CsCl-type RuSi (Pm$\bar{3}$m) (-2% isotropic strain within the (001) plane) was studied in GGA-PBE (remark: doubtful), where its density of states within about 0.2 eV of the Fermi level equals 0.115 states/eV per atom.
rock salt ScAs (Fm$\bar{3}$m) was studied in DFT-LDA, where its density of states within about 0.2 eV of the Fermi level equals 0.138 states/eV per atom.
A nanosheet of ordered Sn$_{0.5}$Ge$_{0.5}$Se$_{2}$ (lattice fixed to that of SnGeS$_{4}$) was studied in GGA-PBEsol, where its density of states within about 0.2 eV of the Fermi level equals 0.245 states/eV per atom.
Within WC, AuSiAs (F$\bar{4}$3m) (lattice fixed to that of NiSiAs) (remark: doubtful) is found to have a density of states within about 0.2 eV of the Fermi level of 0.138 states/eV per atom.
Within GGA-PBE, PbLaTi$_{2}$O$_{6}$ (R32) is found to have a density of states within about 0.2 eV of the Fermi level of 0.290 states/eV per atom.
Within r²SCAN, AuPb$_{4}$ (Ccce) is found to have a density of states within about 0.2 eV of the Fermi level of 0.501 states/eV per atom.
Within PBE+D3(BJ), MoVS2Se2 (P3m1) is found to have a density of states within about 0.2 eV of the Fermi level of 0.277 states/eV per atom, a spin polarisation near the Fermi level of -46.72 % and a largest spin moment on one atom of 0.711 μB.
PbSiGe$_{2}$ (P$\bar{4}$m2) was studied in GGA-PBE (remark: doubtful), where its density of states within about 0.2 eV of the Fermi level equals 0.094 states/eV per atom.
Within GGA-PBEsol, MnFe$_{5}$ (P2/m) (-0.5% isotropic strain within the (010) plane) is found to have a density of states within about 0.2 eV of the Fermi level of 1.038 states/eV per atom, a spin polarisation near the Fermi level of 44.12 %, a largest spin moment on one atom of 2.179 μB, an energy relative to the unstrained cell of 0.744 meV/atom and a mean in-plane stress, positive in tension of -2.266 GPa.
Within GGA-PBE, ordered Sn$_{0.5}$Ge$_{0.5}$ (Imm2) (+1% isotropic strain within the (001) plane) is found to have a density of states within about 0.2 eV of the Fermi level of 0.061 states/eV per atom, an energy relative to the unstrained cell of 1.294 meV/atom and a mean in-plane stress, positive in tension of 0.755 GPa.
NaS (P6$_{3}$/mmc) (relaxed from the NiAs structure type) was studied in PBE+D3(BJ), where its density of states within about 0.2 eV of the Fermi level equals 0.764 states/eV per atom and its mean Fermi velocity equals 4.095 10⁵ m/s.
hcp Cd was studied in r²SCAN, where its density of states within about 0.2 eV of the Fermi level equals 0.205 states/eV per atom and its mean Fermi velocity equals 15.00 10⁵ m/s.
Co$_{4}$Pt$_{3}$Pd (Pmmm) (at p = 12 GPa) was studied in GGA-PBEsol, where its density of states within about 0.2 eV of the Fermi level equals 1.070 states/eV per atom, its spin polarisation near the Fermi level equals -59.12 % and its largest spin moment on one atom equals 1.756 μB.
AuVO$_{2}$ (R$\bar{3}$m) was studied in PW91 (remark: doubtful: it relaxed to a cell whose proportions differ from the given one's by over 8%), where its density of states within about 0.2 eV of the Fermi level equals 0.416 states/eV per atom, its mean Fermi velocity equals 3.105 10⁵ m/s, its spin polarisation near the Fermi level equals 80.91 % and its largest spin moment on one atom equals 1.038 μB.
Nb4CN3 (Cmmm) (+1.5% shear strain between [001] and [100]) was studied in vdW-DF, where its density of states within about 0.2 eV of the Fermi level equals 0.432 states/eV per atom, its energy relative to the unstrained cell equals 1.518 meV/atom and its shear stress equals 2.843 GPa.
Within r²SCAN+rVV10, TaOs$_{2}$Al (Fm$\bar{3}$m) is found to have a density of states within about 0.2 eV of the Fermi level of 0.028 states/eV per atom.
CrTiN$_{2}$ (P4/mmm) (ε_[001] = -2%, uniaxial) was studied in GGA-PBE, where its density of states within about 0.2 eV of the Fermi level equals 0.344 states/eV per atom, its mean Fermi velocity equals 5.305 10⁵ m/s, its spin polarisation near the Fermi level equals -12.62 %, its largest spin moment on one atom equals 2.279 μB, its energy relative to the unstrained cell equals 7.625 meV/atom and its uniaxial stress, positive in tension equals -12.78 GPa.
Within revPBE, B2 YRh (uniaxial [001] strain of -2.25%, laterally clamped) is found to have a density of states within about 0.2 eV of the Fermi level of 0.526 states/eV per atom, an energy relative to the unstrained cell of 4.080 meV/atom and a uniaxial stress, positive in tension of -3.227 GPa.
Within rVV10, WSnS$_{4}$ (P3m1) is found to have a density of states within about 0.2 eV of the Fermi level of 0.262 states/eV per atom.
hcp Al (P6$_{3}$/mmc) was studied in GGA-PBE, where its density of states within about 0.2 eV of the Fermi level equals 0.426 states/eV per atom and its mean Fermi velocity equals 14.68 10⁵ m/s.
Within DFT-LDA, W$_{3}$Ru$_{3}$P$_{2}$ (Pm) is found to have a density of states within about 0.2 eV of the Fermi level of 0.701 states/eV per atom.
ordered W$_{0.6}$Mo$_{0.4}$ (Fmmm) (-3.6% biaxial strain in (100), no Poisson relaxation) was studied in TPSS, where its density of states within about 0.2 eV of the Fermi level equals 0.490 states/eV per atom.
A nanosheet of SnWS$_{3}$Se was studied in GGA-PBE, where its density of states within about 0.2 eV of the Fermi level equals 0.228 states/eV per atom.
AlCu (R$\bar{3}$m) (-1% isotropic strain within the (0001) plane) was studied in optB88-vdW, where its density of states within about 0.2 eV of the Fermi level equals 0.328 states/eV per atom, its mean Fermi velocity equals 9.473 10⁵ m/s, its energy relative to the unstrained cell equals 1.363 meV/atom and its mean in-plane stress, positive in tension equals -1.776 GPa.